Computed values

Formula; Space group; System; Method; Remark; Result
gas-phase dissociation HNEt2 → CH3CH2NHCH2CH2 + H; -; parent molecule: diethylamine; PBE0-D3(BJ)//ωB97X-D3(BJ); not checked against measurements; bond dissociation energy at 0 K 4.15 eV
zinc-blende Al₀.₇₅Sc₀.₂₅N co-doped with 4.17% Mg on the cation sublattice and 4.17% O on the anion sublattice; -; unstressed, disorder represented by a single Al₃₄Sc₁₂Mg₂N₄₆O₂ quasirandom cell; r2SCAN+rVV10; -; cell volume per cation 22.77 Å3
gas-phase fragmentation of the InH₂(AsH₃)⁻ anion to InH₂⁻ and neutral AsH₃; -; -; ωB97M-V//ωB97X-D3(BJ); not checked against measurements; dissociation energy (T = 0 K) 0.20 eV
gas-phase ion-pair formation e⁻ + GaMe2(OiPr) → GaMe(OiPr)⁺ + CH3⁻ + e⁻; -; -; B2GP-PLYP-D3(BJ)//ωB97X-D3(BJ); not checked against measurements; Eth (thermochemical, 0 K) 9.48 eV
Ta(NtBu)(NEt2)3 adsorbed on bare monoclinic ZrO2(-111); -; adsorbed as the whole molecule, 0.56 per square nanometre; ωB97M-V//r2SCAN+rVV10; "not checked against measurements; at best metastable, as a reacted form is lower in r2SCAN+rVV10"; Ead (negative values indicate attraction to the surface) -3.31 eV
gaseous ZrCl4(NMe3)⁻; -; doublet, anion of: tetrachloro(trimethylamine)zirconium; ωB97X-D3(BJ); -; E_ZPE 3.491 eV
C; Fd-3m; Be on C's site, net spin 3 μB at charge +1 and 2 μB at charge 0; HISS; the spin is unsure; "total mass-weighted distortion ΔQ (+1/0) 0.46 amu^½ Å; maximum atomic displacement between charge states +1 and 0 0.09 angstrom"
clean ruthenium (0001) surface; -; "isopropoxodimethylaluminium adsorbed on a full inhibitor layer of (dimethylamino)trimethylsilane (bound by SiMe3(NMe2) → SiC5H14N* + ½ H2; 1.9 per nm²), 1.57 nm² slab cell, gas phase at 10 Pa"; transition-state theory on r2SCAN+rVV10; "not checked against measurements; the inhibitors move aside, over an unknown barrier; with estimated vibrations"; log10 θeq of the intact molecule at 250 °C, neglecting reactions -4.6